{"formula": "the gas-phase reaction BMe2(NC4H8) → BMe2 + NC4H8", "case": "NC4H8: pyrrolidino", "xc": "a collision-limit estimate on r2SCAN-D4//PBE0-D3(BJ)", "remark": "not checked against measurements", "log10 of an upper bound on the high-pressure rate constant in s⁻¹ at 200 °C": -32.4, "log10 of an upper bound on the high-pressure rate constant in s⁻¹ at 300 °C": -23.2, "log10 of an upper bound on the high-pressure rate constant in s⁻¹ at 400 °C": -16.7}
{"formula": "the gas-phase dissociative electron attachment e⁻ + Mo(tBu)Cl5 → MoCl5 + tBu⁻", "xc": "r2SCAN-D4//ωB97X-D3(BJ)", "remark": "not checked against measurements; the neutral has a lower form", "thermochemical threshold at 0 K [eV]": 0.37}
{"formula": "pristine Mo(110)", "case": "reaction Mo(cht)(CO)3 → Mo(cht)(CO)2* + CO* (Mo(cht)(CO)3 = tricarbonyl(cycloheptatriene)molybdenum) at a full inhibitor layer of 3-hexyne (bound by hexyne → C6H9* + ½ H2; 3.3 per nm²), 1.54 nm² cell, gas at 10 Pa", "xc": "transition-state theory on rev-vdW-DF2//r2SCAN+rVV10", "remark": "not checked against measurements; a spectator ligand has slipped on or left its metal; an unconfirmed saddle; with estimated vibrations", "Arrhenius Ea of the reaction from the adsorbed state at 250 °C [eV]": 2.28, "log10[k(250 °C)/s⁻¹] for the adsorbed precursor state reacting": -12.3, "lg(k_rev/s⁻¹), T = 250 °C": -6.7, "log10 of the fraction of impinging molecules that react at 250 °C": -25.7}
{"formula": "Mo₅Si₃", "sg": "I4/mcm", "case": "Cl_Si, the 8h Si site", "xc": "PBEsol", "remark": "not checked against measurements", "ΔEf relative to the most stable Cl site (Mo-rich limit set by E_f = 0 for a native defect) [eV]": 0.00, "ΔEf relative to the most stable Cl site (Si-rich limit set by E_f = 0 for a native defect) [eV]": 1.54, "ΔEf relative to the most stable Cl site (midpoint chemical potentials) [eV]": 0.20}
{"formula": "reduced-density amorphous InGaZnO₄ (ρ = 5.53 g cm⁻³)", "case": "O atom (bonded to 2 In and 1 Zn; 3.47 Å from the defect) at an O vacancy (charge +2; the missing O was bonded to 3 In; nearest metals In at 2.3 Å, In at 2.4 Å, In at 3.0 Å, Ga at 3.5 Å and In at 3.6 Å)", "xc": "LAK on r2SCAN geometries", "remark": "such values missed their lab check; a learned potential made the glass; includes a lasting rearrangement of the glass", "¹⁷O NMR quadrupolar coupling parameter C_Q [MHz]": 5.42}
{"formula": "a-InGaZnO (In:Ga:Zn = 2:1:1)", "case": "O atom (bonded to 1 In, 1 Ga and 2 Zn at 1.91 to 2.13 Å), defect-free, quenched sample 5", "xc": "HSE06 on r2SCAN geometries", "remark": "such values missed their lab check; a learned potential made the glass; the sign means little, as η is near 1", "¹⁷O NMR quadrupolar coupling parameter C_Q [MHz]": 2.71}
{"formula": "a-InGaZnO (In:Ga:Zn = 1:3:6)", "case": "Zn atom (bonded to 4 O; 2.48 Å from the defect) at an O vacancy (charge +2; the missing O was bonded to 1 Ga and 2 Zn; nearest metals Zn at 1.9 Å, Ga at 2.4 Å, Zn at 2.5 Å, Ga at 2.8 Å and Zn at 3.6 Å)", "xc": "r²SCAN", "remark": "such values missed their lab check; a learned potential made the glass", "⁶⁷Zn C_Q [MHz]": -40.9, "electric-field-gradient (EFG) asymmetry η": 0.37}
{"formula": "pristine Cu(111)", "case": "reaction SiMe2(NMe2)2 → SiMe2(NMe2)* + NMe2* (SiMe2(NMe2)2 = bis(dimethylamino)dimethylsilane), 0.88 nm² cell, gas at 10 Pa", "xc": "transition-state theory on r2SCAN+rVV10", "remark": "this method missed its lab check on sticking probabilities; a lower path may exist; crowded by its periodic images; with estimated vibrations", "log10 of the prefactor of the reaction from the adsorbed state in s⁻¹ at 250 °C": 12.0, "log10[k(250 °C)/s⁻¹] for the adsorbed precursor state reacting": -1.0}